| Formula | System | Theory | Distance between the outermost atomic planes [Å] | Distance from a substituted site to the nearest host atom in the film [Å] |
|---|---|---|---|---|
| TiH2 | (101) film, about 8 Å thick, with O for the outermost H | DFT (PBEsol) | 6.763 | 1.963 |